Simulation summary

compound & system & functional & remark & vacuum level at the polarization's positive face minus that at its negative face [eV] \\
\hline
substrate-free Hf0.5Zr0.5O2 film with a thickness of 6 cation layers, cut parallel to the (100) plane of the polar Pca21 crystal & polar axis c, Hf and Zr in alternate planes, with 1 × (O replaced by 2 Cl) on each face per 26 Å² cell & LDA on r2SCAN+rVV10 geometries & not checked against measurements & -0.50 \\
freestanding (111)-oriented film of R3-phase HfO2 (5 cation layers thick) & indexed on a 5.1 × 5.1 × 5.1 Å cell, with 1 HF taken up on each face per 44 Å² cell, faces named by its polarization as cut & r2SCAN on r2SCAN+rVV10 geometries & not checked against measurements; the film left that phase as it relaxed, and what it became depends on the search; sensitive to the arrangement of H & 0.00 \\
substrate-free ZrO2 film with a thickness of 5 cation layers, cut parallel to the (111) plane of the polar Pca21 crystal & polar axis c, with 4 × (O replaced by 2 F) on each face per 46 Å² cell & LDA on r2SCAN+rVV10 geometries & not checked against measurements & -0.35 \\